Computed values

Lu-Au-Sn compound LuAuSn (#186), pressure: 1.5 GPa by WC → DOS(EF) 0.145 states/eV per atom
WC-type niobium nitride by r2SCAN meta-GGA → DOS(EF) 0.086 states/eV per atom
rock-salt tantalum carbide, +1.5% axial strain in the [111] direction by DFT (PBE) → DOS(EF) 0.323 states/eV per atom, Fermi velocity averaged over the Fermi surface 9.506 10⁵ m/s, uniaxial tensile stress (negative in compression) 6.370 GPa
strontium zirconium silicide SrZrSi₂ (#38), +0.5% biaxial strain parallel to (001) by DFT (PBE) → DOS(EF) 0.523 states/eV per atom, Fermi velocity averaged over the Fermi surface 3.921 10⁵ m/s